Computed values

compound; symmetry; case; functional; remark; result; experiment
Ge2 Ru1 Zr2; P4/mbm; -; PET-OMat-S (machine-learned potential); -; bulk modulus 151 GPa; -
Cs3 F4 K1; R3m; -; r2SCAN; -; mean electron mass 0.47 m_e; -
PbMgS2; I-42d; -; PBEsol; -; volume 28 Å³/atom; -
Ag1 Cu5 Ni2; C2/m; biaxially strained by +2% in the (010) plane; r2SCAN; doubtful; volume 12 Å³/atom; -
Zn3S2Se; P63mc; at 2 GPa; evGW@r2SCAN; -; theoretical band gap 3.5 eV; -
TaMo3S7Se; P3m1; -; rVV10; -; density of states within about 0.4 eV of the Fermi level 0.203 states/eV per atom; -
Ba6MgHg; I4/mmm; -; HSE06; -; lowest optical phonon at the zone centre (negative if imaginary) 26.90 cm⁻¹; -
C12H10Cl2HgN2O4; P-1; at 1 GPa; HSE12; -; theoretical smallest direct gap 3.667 eV; -
ZrGeO4; Cmmm; -; PBEsol; -; "hole mass (harmonic mean over directions) 1.691 m_e; shear modulus (Hill average) 107.0 GPa; Young's modulus (Hill average) 275.9 GPa; Poisson's ratio (Hill average) 0.289; longitudinal speed of sound in a polycrystal 7.976 km/s"; -
Cu2 Mn1 Pt1; I4/mmm; all spins aligned parallel; AM05; -; net moment 1.0 μB/atom; -
O9 Si4 Sr1; C2; -; MACE-MPA-0 (machine-learned potential); -; lowest optical phonon at the zone centre (negative if imaginary) 70.28 cm⁻¹; -
Ru1 Si2 Ti2; P4/mbm; -; HLE17; -; theoretical band gap 0.0 eV; -
Al1 Cl6 La1; C2; -; HSE06+BSE; doubtful; "binding energy of the lowest direct exciton 1.775 eV; energy of the lowest bright exciton 4.344 eV; refractive index at 589 nm with excitons 1.854"; -
Co4 Mo1 Nb1 Ni2; Cmmm; -; r2SCAN; -; theoretical band gap 0.0 eV; -
Al4 Co1 Ir5; P4/mmm; 10 GPa; r2SCAN; -; "density of states within about 0.2 eV of the Fermi level 0.274 states/eV per atom; spin polarisation near the Fermi level -35.63 %; largest spin moment on one atom 2.163 μB"; -
Cu3 Fe1; I4/mmm; cell parameters taken from FeIr3; r2SCAN; -; "mean distance to the nearest neighbour 2.689 Å; mean distance from the Cu site to its 12 nearest neighbours 2.692 Å"; -
C7H3F2Sb; P21/m; -; PET-MAD-S 1.6+D3(BJ) (machine-learned potential); -; energy of formation -0.1 eV/atom; -
AgSb2Br12; P-1; +2.4% biaxial strain in the (001) plane; HSE06+D3(BJ); -; theoretical band gap 0.0 eV; -
Bi1 Cs6 S6 Sb1; R3m; -; LDA; doubtful; hole mass (harmonic mean over directions) 1.902 m_e; -
Ga1 Pt9 Sc2; P4/mmm; -; MACE-MPA-0 (machine-learned potential); -; volume 16 Å³/atom; -
IrNi6Ag; P4/mmm; -; LDA; -; "density of states within about 0.2 eV of the Fermi level 1.806 states/eV per atom; spin polarisation near the Fermi level -17.52 %; largest spin moment on one atom 0.346 μB"; -
HgMg4O5; I4/mmm; -; MACE-MPA-0 (machine-learned potential); without LO-TO splitting; top optical phonon 571 cm-1; -
Ir1 Pt3; Pm-3m; -; WC; -; theoretical band gap 0.0 eV; -
Cu2 Hf1 Rh4 Si1; P4/mmm; -; rMS-RPBEl; doubtful: it includes the strain energy of another functional's geometry; energy of formation -0.6 eV/atom; -
ZrS2; -; sheet; rSCAN; -; electron affinity 5.3 eV; -
YCr2Si2; I4/mmm; -1% biaxial strain in the (001) plane; PET-OMat-S (machine-learned potential); -; volume 16 Å³/atom; -
Au1 Ba1 Sn3; I4mm; -; PBEsol+D3(BJ); -; density of states within about 0.2 eV of the Fermi level 0.289 states/eV per atom; -
ramsdellite TiO2; Pnma; -; GW (G₀W₀@r2SCAN); -; theoretical band gap 4.1 eV; TiO2 (phase not stated): band gap = 3.2 eV (pure)
Hf1 N2 Si1 Ti4; P-6m2; -; PBEsol; -; energy of formation -1.2 eV/atom; -
Mn3Fe2IrSi6; C2/m; -; r2SCAN+rVV10; -; density of states within about 0.4 eV of the Fermi level 0.576 states/eV per atom; -
Co2 Mn1 Ni5; Cmmm; -; SevenNet-0 (machine-learned potential); -; energy of formation 0.0 eV/atom; -
U2PdC2; I4/mmm; -; PBEsol+SOC; doubtful; "density of states within about 0.2 eV of the Fermi level 2.271 states/eV per atom; largest spin moment on one atom 0.862 μB; largest orbital moment on one atom, in size 0.759 μB"; -